PBEsol run on Cd7O3Te4 (space group No. 160) finished: electronic DOS in a window of about ±0.4 eV centered on the Fermi energy = 0.170 states/eV per atom
PBEsol run on In2Cu9Ge (space group No. 139), I4/mmm ordered phase, 56% dissimilar pairs (remark: doubtful) finished: electronic DOS in a window of about ±0.4 eV centered on the Fermi energy = 0.277 states/eV per atom, E − E(P4/mmm ordering) = 3.733 meV atom⁻¹
HSE06 run on WMoRuCo5 (space group P1) finished: electronic DOS in a window of about ±0.4 eV centered on the Fermi energy = 0.484 states/eV per atom
optPBE-vdW run on Ni3Pt5Si4 (space group I-42m), I-42m order with 58% unlike pairs finished: electronic DOS in a window of about ±0.4 eV centered on the Fermi energy = 0.459 states/eV per atom, E − E(I-42m order, 75% unlike pairs) = 25.15 meV atom⁻¹
mBEEF run on Y3MnAl3SiGe (space group P-6), spins ferromagnetic finished: electronic DOS in a window of about ±0.4 eV centered on the Fermi energy = 0.428 states/eV per atom, spin polarization P close to the Fermi level = -19.94 %, max. atomic spin moment ms = 2.907 μ_B
PBEsol run on NaLuRhSb (space group P4222) finished: electronic DOS in a window of about ±0.4 eV centered on the Fermi energy = 0.401 states/eV per atom, maximum zone-centre vibrational frequency of the computational cell = 256.6 1/cm, E − E(F-43m ordering) = 168.4 meV atom⁻¹
r²SCAN+D3(BJ)-ATM run on TaSe5 (space group No. 63), at a pressure of 4.5 GPa finished: electronic DOS in a window of about ±0.4 eV centered on the Fermi energy = 0.319 states/eV per atom
AM05 run on PbO2 (space group No. 62), biaxially strained by -1.5% in the (010) plane (remark: doubtful: the average over energy may be far from the value at the Fermi level itself, and can even change the other way) finished: electronic DOS in a window of about ±0.4 eV centered on the Fermi energy = 0.528 states/eV per atom
r²SCAN+D3(BJ) run on SnTa2TiS8 (space group No. 10) finished: electronic DOS in a window of about ±0.4 eV centered on the Fermi energy = 0.449 states/eV per atom, arithmetic mean of the Voigt and Reuss shear moduli = 28.16 GPa, aggregate Young's modulus Y (VRH) = 68.46 GPa, VRH Poisson's ratio = 0.215
rev-vdW-DF2 run on As4S3 (space group No. 166) finished: electronic DOS in a window of about ±0.4 eV centered on the Fermi energy = 0.090 states/eV per atom
PBEsol run on Mn4Y3Ge4 (space group No. 71) finished: electronic DOS in a window of about ±0.4 eV centered on the Fermi energy = 0.843 states/eV per atom, spin polarization P close to the Fermi level = -26.97 %, max. atomic spin moment ms = 2.371 μ_B
PBEsol run on Mn3Nb2V (space group No. 139), same cell size and shape as TaNb2Mn3 finished: electronic DOS in a window of about ±0.4 eV centered on the Fermi energy = 0.605 states/eV per atom
PBEsol run on Ni3CoFe4 (space group No. 42) (remark: not the ground state) finished: electronic DOS in a window of about ±0.4 eV centered on the Fermi energy = 1.311 states/eV per atom, max. atomic spin moment ms = 2.225 μ_B
HSE12s run on Ti8Ni3Ag (space group P4/mmm) finished: electronic DOS in a window of about ±0.4 eV centered on the Fermi energy = 0.572 states/eV per atom
LDA run on RhIrSrO6 (space group No. 162) finished: electronic DOS in a window of about ±0.4 eV centered on the Fermi energy = 0.779 states/eV per atom, max. atomic spin moment ms = 0.001 μ_B
rev-vdW-DF2 run on Ca3Ag2Sn2As4 (space group P-3m1) finished: electronic DOS in a window of about ±0.4 eV centered on the Fermi energy = 0.161 states/eV per atom